Calculated properties

tetragonal P4mm PbZr0.5Ti0.5O3(001) slab between two Ir-terminated IrAl(001) contacts held at the same potential, 16 cation planes thick, ending in (Zr,Ti)O2 below and PbO above, ordered alloy, CsCl-type IrAl strained to fit the film, abrupt single-domain model, polarized away from the top interface, planes counted from the interface that the polarization points away from by r2SCAN+rVV10 (remark: not checked against measurements; the electrode is strained by up to 5.7%) -> avg. cation Bader charge, cation plane no. 13 1.40 e, avg. cation Bader charge, cation plane no. 14 2.46 e, avg. cation Bader charge, cation plane no. 15 1.40 e, avg. cation Bader charge, cation plane no. 16 2.17 e